Computed values

## Zn3Pt2La(10-10) slab (space group P6/mmm, No. 191), terminated by Pt over 2 Zn
r2SCAN results
vacuum work function: 4.63 eV

## Ir3Mo2B5(031) slab (space group Imm2, No. 44), terminated by half a layer of B over Ir
r2SCAN results
vacuum work function: 5.33 eV

## SnAu(210) slab (space group Pnma, No. 62), terminated by SnAu over SnAu
r2SCAN results
vacuum work function: 4.28 eV

## AlTi3C2(10-10) slab (space group P6_3/mmc, No. 194), terminated by TiAl over TiC
r2SCAN results
vacuum work function: 4.00 eV

## NiHoB4(101) slab (space group I4/mmm, No. 139), terminated by half a layer of B over Ho
r2SCAN results
vacuum work function: 3.94 eV

## theta-Ni2Si (space group P63/mmc), (0001) surface, ending in Ni over NiSi
r2SCAN results
vacuum work function: 4.42 eV
expt.: Ni2Si (Pnma): work function = 4.9 eV

## Ru3Ti2As2(10-11) slab (space group R3m, No. 160), terminated by half a layer of As over Ti
r2SCAN results
vacuum work function: 3.71 eV

## CsCl-type PtSc(110) slab, terminated by PtSc over PtSc
r2SCAN results
vacuum work function: 3.65 eV